Simulation summary

Nb6MoNi (space group I4/mmm) was studied in r2SCAN meta-GGA, where its Im ε_inter at ħω = 0.5 eV equals 132, its Im ε_inter at ħω = 0.75 eV equals 100, its Im ε_inter at ħω = 1 eV equals 69, its Im ε_inter at ħω = 1.25 eV equals 52, its Im ε_inter at ħω = 1.5 eV equals 48 and its Im ε_inter at ħω = 2 eV equals 29. zirconium telluride (ZrTe4) (space group P4/mcc) was studied in r2SCAN+rVV10, where its elastic stiffness constant C11 equals 81.0 GPa, its elastic stiffness constant C12 equals 19.1 GPa, its elastic stiffness constant C13 equals 5.0 GPa, its elastic stiffness constant C33 equals 63.4 GPa, its elastic stiffness constant C44 equals 16.6 GPa and its elastic stiffness constant C66 equals 30.8 GPa. Within r2SCAN+rVV10, cesium radium oxide (Cs2Ra2O3) (space group P2_1/c) is found to have an average volume of cesium atoms by Bader partitioning of 37.4 Å^3, an average volume of radium atoms by Bader partitioning of 32.5 Å^3 and an average volume of oxygen atoms by Bader partitioning of 20.2 Å^3. Within r2SCAN meta-GGA, intermetallic Sc6TcTl2 (space group P-62m) is found to have a DOS(EF) (with SOC) of 0.90 per eV per atom. Within r2SCAN meta-GGA, Ru2TiAl (space group P4/mmm) is found to have an Im ε_inter at ħω = 0.5 eV of 38, an Im ε_inter at ħω = 0.75 eV of 12, an Im ε_inter at ħω = 1 eV of 5.2, an Im ε_inter at ħω = 1.25 eV of 8.0, an Im ε_inter at ħω = 1.5 eV of 10 and an Im ε_inter at ħω = 2 eV of 18. Y2Pt3InAl4 (space group P-4m2) was studied in r2SCAN meta-GGA, where its DOS at EF equals 0.51 per eV per atom. Within r2SCAN+rVV10, Tl3Pu2TiTe6 (space group C2/m) is found to have an average volume of thallium atoms by Bader partitioning of 31.9 Å^3, an average volume of plutonium atoms by Bader partitioning of 23.4 Å^3, an average volume of titanium atoms by Bader partitioning of 12.7 Å^3 and an average volume of tellurium atoms by Bader partitioning of 40.8 Å^3. Within r2SCAN meta-GGA, intermetallic Y5Cu2Al (space group I4/mcm) is found to have a ħω_p of 2.35 eV, an RMS Fermi velocity of 2.12 ×10⁵ m/s, a ρ·λ of 20.2 ×10⁻¹⁶ Ω m², an ωp,min of 2.26 eV, a largest principal plasma frequency of 2.39 eV and a ρλ product along the best axis of 19.5 ×10⁻¹⁶ Ω m². hafnium tantalum vanadium germanide (HfTaV2Ge2) (space group P4mm) was studied in r2SCAN meta-GGA, where its bulk modulus equals 169 GPa. copper scandium tin sulfide (CuScSnS4) (space group Imma) was studied in r2SCAN+SOC, where its spin splitting of the valence band equals 0.00 meV, its coefficient α of the SOC-induced valence-band spin splitting equals 0.00 eV Å, its spin splitting ΔCB equals 0.00 meV and its spin-splitting strength α in the conduction band equals 0.00 eV Å. Within r2SCAN meta-GGA, strontium fluoride (SrF4) (space group C2/m) is found to have a band-gap shift per unit pressure of -137 meV/GPa, a computed band gap volume deformation potential of 2.40 eV, a computed logarithmic volume derivative of the minimum direct bandgap of 2.13 eV and a bulk modulus B of 17.5 GPa. Within r2SCAN meta-GGA, zirconium nickel silicide (Zr3Ni2Si3) (space group Cmcm) is found to have an Im ε_inter at ħω = 0.5 eV of 32, an Im ε_inter at ħω = 0.75 eV of 32, an Im ε_inter at ħω = 1 eV of 28, an Im ε_inter at ħω = 1.25 eV of 26, an Im ε_inter at ħω = 1.5 eV of 23 and an Im ε_inter at ħω = 2 eV of 19. Within r2SCAN+U+rVV10 shifted to the HSE06 gap, cesium potassium manganese bromide (Cs3K3MnBr8) (space group R-3m) is found to have a n(0) of 1.63, an optical permittivity ε_opt of 2.65, an optical constant n at 589 nm of 1.65, a long-wavelength birefringence of 0.012, a birefringence Δn at 589 nm of 0.014 and a Vd of 35. Li2Mg3Cl8 (space group C2/m) was studied in r2SCAN meta-GGA, where its principal EFG component Vzz at the Li site equals 0.024 ×10²¹ V/m², its EFG asymmetry (Li) equals 0.20, its Li NQCC (absolute value) equals 0.023 MHz and its highest Li NQR frequency equals 0.012 MHz. Within r2SCAN meta-GGA, intermetallic V4WMn3 (space group P4/mmm) is found to have a logarithmic derivative of the magnetic moment with respect to volume of 2.19 and a bulk modulus B of 114 GPa. CuIn2Se4 (space group I-4) was studied in r2SCAN+rVV10, where its average volume of copper atoms by Bader partitioning equals 14.7 Å^3, its average volume of indium atoms by Bader partitioning equals 20.7 Å^3 and its average volume of selenium atoms by Bader partitioning equals 31.0 Å^3.